Computed values

Task: estimate the hybrid DFT (HSE06) result for a (100) slab of NbNi2Rh (space group Pmmn) (8.5 Å slab).
Answer: mean density of states in a window of roughly ±0.2 eV centred on EF 0.502 states/eV per atom

Task: estimate the DFT (PBEsol) result for a (11-20) slab of Co2NiRu3 (space group P3m1) (5.3 Å slab).
Answer: surface formation energy 3.18 J/m²

Q: What does DFT (PBEsol) give for Br substituting for Se in Cs4KCuO2Se (space group P4/mmm) (1 in 4) (remark: doubtful: the moment doesn't fit the electron count, so bands are partly filled on this k-mesh)?
A: The net magnetic moment of the simulation cell (spin only) is 0.750 μ_B and the largest on-site spin moment is 0.008 μ_B.

Q: What does HISS+SOC give for a (11-20) slab of Mg2Se2Te3Zn3 (space group R3m) (6.4 Å slab) (remark: doubtful: it includes the strain energy of another functional's geometry)?
A: The surface formation energy is 0.37 J/m².

Task: estimate the PET-OMat-S (machine-learned potential) result for neutral manganese on the nickel site in MnNi2Pd9 (space group P4/mmm) (pure-element reservoirs, 48-atom supercell).
Answer: energy of formation -1.03 eV

Task: estimate the DFT (r2SCAN) result for Mn substituting for Nb in Ti2NbRu6Al3 (space group P-3m1) (1 in 4) (remark: doubtful).
Answer: net magnetic moment of the simulation cell (spin only) 2.289 μ_B

Task: estimate the DFT (r2SCAN) result for AlCaPt2Sc (space group I-4m2).
Answer: unit-cell edge length a 4.188 Å and unit-cell parameter c 11.64 Å

Task: estimate the DFT (r2SCAN) result for HfTiMoCu (space group P4mm).
Answer: volume per atom 16.3 A^3/atom